Simulation summary

Task: estimate the HSE06 ΔSCF on r2SCAN+rVV10 geometries result for a C atom (in C2H6AlO; bonded to 2 H, C and Al) of the adsorbed product of the step O-AlEt2* + H2O → O-AlEt(OH)* + C2H6 (earlier: AlEt3 monomer binds at O-H and loses Et as C2H6) on hydroxylated α-cristobalite SiO₂(101) (single silanols, 4.9 OH/nm²) (adsorbed at a surface density of 0.61 × 10¹⁴ per cm²) (remark: not checked against measurements; the product may have lower forms).
Answer: XPS chemical shift of C 1s with respect to C bound to 2 H, C and Al in gaseous triethylaluminium -0.27 eV

Task: estimate the RPBE ΔSCF on r2SCAN+rVV10 geometries result for a C atom (bonded to 2 H, C and Al, and to Ru of the surface; one of 2 alike) of intact adsorbed AlEt3 on clean Ru(0001) (adsorbed at a surface density of 0.99 × 10¹⁴ per cm²) (remark: not checked against measurements; partly dissociated, with a bond stretched by over 18%).
Answer: core-level C 1s binding-energy shift (relative to C bonded to 2 H, C and Al in gaseous AlEt3, after adding the adsorbate-free surface's work function) -0.44 eV

Q: What does r2SCAN ΔSCF on r2SCAN+rVV10 geometries give for a C atom (in C11H13Hf; bonded to H, 2 C and Hf; one of 9 alike) of reacted HfCp2Me2 (split into C11H13Hf (on Mo) and CH3 (on Mo)) on clean Mo(110) (adsorbed at a surface density of 0.89 × 10¹⁴ per cm²) (remark: not checked against measurements; other products may be lower)?
A: The core-level C 1s binding-energy shift (relative to C bonded to H, 2 C and Hf in gaseous HfCp2Me2, after adding the adsorbate-free surface's work function) is -0.65 eV, the initial-state part of the C 1s shift (relative to C bonded to H, 2 C and Hf in gaseous HfCp2Me2, after adding the adsorbate-free surface's work function) is 1.56 eV and the final-state (screening) part of the C 1s shift (relative to C bonded to H, 2 C and Hf in gaseous HfCp2Me2, after adding the adsorbate-free surface's work function) is -2.21 eV.

Q: What does r2SCAN ΔSCF on r2SCAN+rVV10 geometries give for a C atom (in C8H13HfO; bonded to 3 H and Hf, and to Hf of the surface) of the adsorbed product of the step O-H* + Hf(MeCp)2Me(OMe) → O-Hf(MeCp)Me(OMe)* + MeCpH on OH-terminated m-HfO₂(1̄11) (terminal OH: 2.3 nm⁻², bridging OH: 2.3 nm⁻²) (adsorbed at a surface density of 0.76 × 10¹⁴ per cm²) (remark: not checked against measurements; the product may have lower forms)?
A: The core-level C 1s binding-energy shift (relative to C bonded to 3 H and Hf in gaseous Hf(MeCp)2Me(OMe)) is 0.18 eV, the initial-state part of the C 1s shift (relative to C bonded to 3 H and Hf in gaseous Hf(MeCp)2Me(OMe)) is 1.25 eV and the final-state (screening) part of the C 1s shift (relative to C bonded to 3 H and Hf in gaseous Hf(MeCp)2Me(OMe)) is -1.07 eV.